First-principles data

## Co2NiCu [#166]
r²SCAN results
Co 3d PDOS per atom integrated over occupied states: 7.8
DOS-weighted average of E − EF over occupied Co 3d states: -2.83 eV
Ni 3d PDOS per atom integrated over occupied states: 8.8
DOS-weighted average of E − EF over occupied Ni 3d states: -2.36 eV
Cu 3d PDOS per atom integrated over occupied states: 9.8
DOS-weighted average of E − EF over occupied Cu 3d states: -3.17 eV

## Ga4Sn [I4/mmm]
r²SCAN results
Sn 5p PDOS per atom integrated over occupied states: 1.8
DOS-weighted average of E − EF over occupied Sn 5p states: -2.93 eV